Simulation summary

wurtzite CdTe [P63mc], interstitial Be by the study of a defect (r2SCAN, against HSE06's band edges) → defect formation energy for a midgap Fermi level, minimized over the allowed atomic chemical potentials 1.54 eV, ΔE$_{f}$ of the interstitial (E$_{F}$ at mid-gap, μ of the pure element) 1.54 eV
AgGaTeSe [I212121], interstitial Be by the study of a defect (r2SCAN+rVV10, against HSE06's band edges) → defect formation energy for a midgap Fermi level, minimized over the allowed atomic chemical potentials 2.54 eV, ΔE$_{f}$ of the interstitial (E$_{F}$ at mid-gap, μ of the pure element) 1.26 eV
monoclinic ordered In$_{0.25}$Ga$_{0.75}$N [Cm, monoclinic], Ir incorporated on the In sublattice by the study of a defect (r2SCAN, against HSE06's band edges) → defect formation energy for a midgap Fermi level, minimized over the allowed atomic chemical potentials 4.10 eV
8H-SiC [P63mc], Al on Si's site by the study of a defect (r2SCAN, against HSE06's band edges, with one trapped carrier's self-interaction removed) → defect formation energy for a midgap Fermi level, minimized over the allowed atomic chemical potentials 0.85 eV
monoclinic SnTaO$_{3}$ [C2, monoclinic], interstitial C by the study of a defect (r2SCAN, against HSE06's band edges) → defect formation energy for a midgap Fermi level, minimized over the allowed atomic chemical potentials 1.84 eV, ΔE$_{f}$ of the interstitial (E$_{F}$ at mid-gap, μ of the pure element) 1.84 eV
α-SrGeO$_{3}$, interstitial Cl by the study of a defect (r2SCAN, against HSE06's band edges, with one trapped carrier's self-interaction removed) → defect formation energy for a midgap Fermi level, minimized over the allowed atomic chemical potentials 1.18 eV, ΔE$_{f}$ of the interstitial (E$_{F}$ at mid-gap, μ of the pure element) -0.15 eV
orthorhombic ordered Mg$_{0.5}$Zn$_{0.5}$Se [Pmn2$_{1}$, orthorhombic], Bi incorporated on the Se sublattice by the study of a defect (r2SCAN+rVV10, against HSE06's band edges) → defect formation energy for a midgap Fermi level, minimized over the allowed atomic chemical potentials 1.82 eV, defect formation energy at mid-gap on the lowest-energy site under the most favorable growth conditions 1.82 eV
rhombohedral ordered ZnSe$_{0.25}$S$_{0.75}$ [R3m, rhombohedral], interstitial F by the study of a defect (r2SCAN, against HSE06's band edges) → defect formation energy for a midgap Fermi level, minimized over the allowed atomic chemical potentials 0.79 eV, ΔE$_{f}$ of the interstitial (E$_{F}$ at mid-gap, μ of the pure element) -2.25 eV